1. Al-site Cu at the [1-10] symmetric tilt Σ3 (111) grain boundary in CsCl-type RuAl, most energetically favourable site, 1 impurity atom per 0.62 nm²: r²SCAN nearest Ru neighbour distance from the Cu solute 2.64 Å, nearest Al neighbour distance from the Cu solute 3.12 Å, Bader charge of the Cu solute 0.09 e, Hirshfeld-partitioned magnetic moment of solute Cu 0.00 Bohr magnetons, Voronoi volume V_V of solute Cu 15.7 Å3